Calculated properties

LaRhIn$_5$ in P4/mmm, tetragonal was studied in phonons alone in PBEsol, at 300 K, where its electronic mean free path ℓ at room temperature equals 14.2 nm. Within phonons alone in PBEsol, at 300 K, MgAg in I4$_1$/amd, tetragonal is found to have an electronic mean free path ℓ at room temperature of 29.4 nm. Within phonons alone in PBEsol, at 300 K, ScTiB$_4$ in P6/mmm, hexagonal is found to have an electronic mean free path ℓ at room temperature of 18.4 nm. LiMgCuBe$_3$ in R3m, rhombohedral was studied in phonons alone in PBEsol, at 300 K, where its electronic mean free path ℓ at room temperature equals 16.6 nm. ScZrB$_2$C in R3m, rhombohedral was studied in phonons alone in PBEsol, at 300 K, where its electronic mean free path ℓ at room temperature equals 9.8 nm. Within phonons alone in r²SCAN, at 300 K, RhIrAl2 in Fm-3m is found to have an electronic mean free path ℓ at room temperature of 62.2 nm. Within phonons alone in PBEsol, at 300 K, B11 TiAu in P4/nmm, tetragonal is found to have an electronic mean free path ℓ at room temperature of 9.2 nm. Within phonons alone in PBEsol, at 300 K, RaRh$_2$Ge$_2$ in I4/mmm, tetragonal is found to have an electronic mean free path ℓ at room temperature of 15.1 nm. RhIrGa2 in Fm-3m was studied in phonons alone in PBEsol, at 300 K, where its electronic mean free path ℓ at room temperature equals 13.9 nm. Within phonons alone in PBEsol, at 300 K, LuCoGa$_5$ in P4/mmm, tetragonal is found to have an electronic mean free path ℓ at room temperature of 12.8 nm. LiSr$_2$Pd$_2$ in Immm, orthorhombic was studied in phonons alone in PBEsol, at 300 K, where its electronic mean free path ℓ at room temperature equals 17.0 nm. Within phonons alone in PBEsol, at 300 K, BaIr$_2$P$_2$ in I4/mmm, tetragonal is found to have an electronic mean free path ℓ at room temperature of 4.4 nm. RhCuBe$_2$ in Fm$\bar{3}$m, cubic was studied in phonons alone in PBEsol, at 300 K, where its electronic mean free path ℓ at room temperature equals 12.5 nm. full-Heusler Ni$_2$TiIn was studied in phonons alone in PBEsol, at 300 K, where its electronic mean free path ℓ at room temperature equals 2.0 nm. Within phonons alone in PBEsol, at 300 K, NaZn4Al in P-6m2 is found to have an electronic mean free path ℓ at room temperature of 7.9 nm. Within phonons alone in PBEsol, at 300 K, LaIr$_3$Ga$_2$ in P6/mmm, hexagonal is found to have an electronic mean free path ℓ at room temperature of 3.4 nm. Within phonons alone in PBEsol, at 300 K, WB$_2$ in Pmmn, orthorhombic is found to have an electronic mean free path ℓ at room temperature of 23.1 nm. Within phonons alone in PBEsol, at 300 K, La2YbPd2 in Cmmm is found to have an electronic mean free path ℓ at room temperature of 4.2 nm. Th$_2$AgSi$_3$ in P$\bar{6}$m2, hexagonal was studied in phonons alone in PBEsol, at 300 K, where its electronic mean free path ℓ at room temperature equals 12.2 nm. Within phonons alone in PBEsol, at 300 K, MgGa2 in P63/mmc is found to have an electronic mean free path ℓ at room temperature of 8.6 nm. Within phonons alone in PBEsol, at 300 K, Li$_3$IrPd$_2$ in P$\bar{6}$m2, hexagonal is found to have an electronic mean free path ℓ at room temperature of 21.0 nm.